Calculated properties

crystal & space group & system & method & remark & result \\
\hline
alpha-LiBi & - & r²SCAN geometry & r2SCAN + Boltzmann transport with a constant mean free path & this method missed its lab check; a component's sign depends on the scattering that is assumed; so anisotropic that a polycrystal's value can lie far from the mean & weak-field ordinary Hall coefficient at 295 K with the magnetic field along the a axis 1.47 ×10⁻¹⁰ m³/C; low-field ordinary RH (295 K, H ∥ c) -0.348 ×10⁻¹⁰ m³/C; directional mean of the ordinary Hall coefficient for ωcτ ≪ 1 at 295 K (RH < 0 for electrons) 0.863 ×10⁻¹⁰ m³/C \\
clean monoclinic HfO₂(001) & - & ordered monolayer of the thiol C2H6S (R-SH → RS* + H*, R = ethyl, H* on a surface anion), molecules packed at 2.53 per nm², 2 to a cell & BEEF-vdW on rev-vdW-DF2 geometries & not checked against measurements & ΔE_rxn per molecule (vs uncoated surface + gas, negative if favourable) -1.26 eV \\
Mo & Im-3m & F trapped at a vacancy, F next to 5 Mo, including the vacancy's formation, F taken from HF with release of H2 & RPBE on rescaled r2SCAN geometries & not checked against measurements & solution energy without ZPE correction 4.12 eV; energy of solution corrected for zero-point vibrations using r2SCAN frequencies 4.05 eV \\
YCu2Si2 & I4/mmm & - & r²SCAN & not checked against measurements & λep 0.225; transport e-ph coupling strength in the a direction, λtr,a 0.239; transport electron-phonon coupling strength λtr for current along c 0.231; logarithmic average phonon frequency ω_log 22.3 meV \\
H interstitial near the amorphous HfO₂/amorphous InGa₃Zn₂O₈ interface & - & site in a-InGa₃Zn₂O₈ at 1.4 Å from interface no. 1, bound to 1 O in the +1 state and to 1 In plus 1 Zn in the -1 state & TASK & one site in one model; includes a wider rearrangement of the stack; the same calculation in HSE06 missed its lab check & effective Hubbard correlation energy U of the defect at charge 0 -4.89 eV \\
amorphous 4:1:1 indium-gallium-zinc oxide & - & O atom (bonded to 4 In; 3.12 Å from the defect) at an O vacancy holding one H (charge -1; as H on metal; the missing O was bonded to 4 In; nearest metals Ga at 1.7 Å, In at 1.7 Å, In at 1.8 Å, In at 3.2 Å and Zn at 3.6 Å) & r²SCAN & such values missed their lab check; a learned potential made the glass; it may ionize in a larger cell; metals trap two of the electrons, and in HSE06 such forms are almost never as stable as charge +1 & C_Q (e²qQ/h) of ¹⁷O 1.73 MHz; asymmetry ηQ of the quadrupole coupling tensor 0.20 \\
splitting of a free CF₃Br molecule into neutral CF₂Br and F fragments & - & - & CCSD(T)//ωB97X-D3(BJ) & not checked against measurements & bond strength (BDE, 0 K) 5.20 eV \\
the transition state in the aqueous cleavage of the Si-N bond of Si(OH)3-NHBH2 (a cluster model of SiBN) by water (helped by H3PO4) & - & 3 further explicit waters, etchant at 1 mol/L, direct path with no adduct; at this point: Si-O forms and Si-N breaks & B3LYP-D4/C-PCM & - & internuclear distance of the scissile Si–N bond to the leaving group 1.913 Å; magnitude of the unstable-mode frequency 123 cm⁻¹; Si-O distance (forming bond) 2.403 Å; ∠(incoming group···central atom–leaving group) 173 degrees \\
*CH₃CH₂CH₂ → *CH₃CHCH₂ + *H on Al₃Ti(110) (Al-terminated) & - & - & r2SCAN+rVV10//rev-vdW-DF2 & the same calculation in rev-vdW-DF2 missed its lab check & activation energy (Ea) relative to the adsorbed reactant state 1.15 eV \\
scandium trialuminide (Al₃Sc) & Pm3̄m, cubic & off-center S on Sc's site & RPBE & not checked against measurements & ΔEf relative to the most stable S site (Al-rich limit set by E_f = 0 for a native defect) 0.00 eV; ΔEf relative to the most stable S site (Sc-rich limit set by E_f = 0 for a native defect) 2.56 eV; formation energy relative to the most stable S site, at the midpoint of the chemical potential range 1.08 eV \\
adlayer of SiH on the Si termination of CoSi₂(111) & - & simulation cell of 1.12 nm² in the surface plane & RPBE//rev-vdW-DF2 & not checked against measurements & E_form per adsorbate (mean, 0.9 nm⁻², reference states SiH₄(g), H₂(g)) -0.57 eV; E_form per adsorbate (mean, 2.7 nm⁻², reference states SiH₄(g), H₂(g)) -0.59 eV; E_form per adsorbate (mean, 5.4 nm⁻², reference states SiH₄(g), H₂(g)) -0.44 eV; E_form per adsorbate (mean, 8.1 nm⁻², reference states SiH₄(g), H₂(g)) -0.41 eV; E_form per adsorbate (mean, 9.0 nm⁻², reference states SiH₄(g), H₂(g)) -0.33 eV; E_form per adsorbate (mean, 9.9 nm⁻², reference states SiH₄(g), H₂(g)) -0.24 eV \\
electron-impact ion-pair formation from gas-phase CBrI₃ giving CI₃⁺ and Br⁻ & - & - & PBE0-D3(BJ)//ωB97X-D3(BJ) & not checked against measurements & thermodynamic threshold energy at 0 K 6.31 eV \\
gas-phase reaction MoOF4 + SiCl(OSiH3)3 → MoOClF3 + SiF(OSiH3)3 & - & second reactant: a molecular model of a chloride; surface modeled: silica & transition-state theory with Eckart tunneling on ωB97M-V//ωB97X-D3(BJ) & not checked against measurements & log10 P_rxn (per collision, T = 100 °C, high-pressure limit) -15.4; log10 P_rxn (per collision, T = 200 °C, high-pressure limit) -13.6; log10 P_rxn (per collision, T = 300 °C, high-pressure limit) -12.4; log10 P_rxn (per collision, T = 400 °C, high-pressure limit) -11.5 \\
adsorbed SiCl₂ on Si-terminated tetragonal MoSi₂(112) & - & - & rev-vdW-DF2 & - & nearest-neighbor distance from adsorbate Si to surface Si 2.28 Å; nearest-neighbour Si_ads–Mo_surf distance 2.53 Å; r_max(Cl–Si), adsorbate-internal bonds 2.10 Å \\
CCC/θ-CuAl₂(001) (Al-terminated) & - & - & r2SCAN+rVV10//rev-vdW-DF2 & the same calculation in rev-vdW-DF2 missed its lab check; the surface itself rearranges & formation energy referenced to gas-phase CH₄ and H₂ 6.08 eV \\
beta-Ga2O3 & C2/m & Ni on Ga's site, charge 0, spin 1/2, on the Ga site with 6 O at a mean 2.00 Å, about C1 symmetry, nucleus: O with 2 Ga at 1.81 to 1.90 Å and 1 Ni at 2.03 Å, 2.03 Å from the atom with the most spin & r2SCAN on HSE06 geometries & in a test radical the isotropic part was over 25% off the all-electron value & ¹⁷O isotropic hyperfine coupling constant -69.9 MHz; ¹⁷O anisotropic HFCC A_aniso (A∥ = A_iso + 2A_aniso) -17.5 MHz \\
bare TiN (100) substrate & - & surface Ti atom (bonded to 5 N, and to F of the adsorbate; 0.1 Å below the adsorbate-free surface's top heavy atom; one of 4 alike) beside intact adsorbed SiF4, surface coverage 0.86 nm⁻² & PBEsol ΔSCF on r2SCAN+rVV10 geometries & its lab check passed, but had no case like this; its calibration, in a metal, may not carry over & Ti 2p3/2 binding energy (referenced to the Fermi level, calibrated to one measured line) 454.81 eV \\
the reaction Ir(MeCp)(chd)(g) + 63/2 N2O(g) → Ir(s) + 12 CO2(g) + 63/2 N2(g) + 15/2 H2O(g) & - & chd: 1,3-cyclohexadiene & ωB97M-V with measured sublimation enthalpies & this method missed its lab check & ΔH_rxn(298 K) -97.76 eV \\
magnesia (MgO) & - & V_{Mg} defect, charge -1, spin 1/2, about C4v symmetry, nucleus: Mg with 6 O at 2.01 to 2.22 Å, 2.22 Å from the atom with the most spin & r2SCAN on HSE06 geometries & HSE06, which gave the structure, may spread the hole too far; the isotropic part lacks core polarization & isotropic hyperfine constant a(²⁵Mg) 4.09 MHz; anisotropic ²⁵Mg hyperfine coupling constant b (A∥ = a + 2b) -0.64 MHz \\
H-transfer step from adsorbed CH₃NH₂ to the Cu(111) surface, CH₃NH₂* → CH₂NH₂* + H* & - & - & rev-vdW-DF2 & - & transition-state C–H bond length for the bond being broken 2.12 Å; ν_imag of the transition state (magnitude, slab frozen) 91 cm⁻¹; transition-state net Bader charge of the adsorbate 0.13 e; ZPE(TS) − ZPE(reactant state) -0.21 eV \\
indium gallium zinc oxide (ZnInGaO₄) & R3m, rhombohedral & Y_{In} defect & r²SCAN & this charge state isn't settled & r_min(Y–O), charge state q = +1 2.25 Å; Y dopant offset from the lattice site at q = +1 0.18 Å \\
t-zirconium dioxide & - & Se_{O} defect & G0W0@r2SCAN + r2SCAN relaxation energies & the host's gap may be too narrow; the carriers probably lie mostly on the host's atoms; not converged with the cell's size; not checked against measurements & (2+/0) defect level above the top of the valence band 2.75 eV \\
gas-phase reaction WOI4 → WOI3 + I & - & - & a collision-limit estimate on ωB97M-V//PBE0-D3(BJ) with Lindemann falloff & not checked against measurements; unsure, as CCSD(T) disagrees & log10 of an upper bound on the rate constant in s⁻¹ at 300 °C, in 100 Pa of N₂ 5.0 \\
W3 cluster on Al(111) & - & putative global minimum, unreacted with the surface & GGA-PBEsol & the same calculation in r2SCAN+rVV10 missed its lab check & cluster binding energy per atom vs. separated adatoms on the surface (positive = bound) 1.79 eV; formation energy per atom relative to the bulk metal 2.69 eV; per-atom atomisation energy of the adsorbed cluster into gas-phase atoms, leaving the clean slab 6.45 eV \\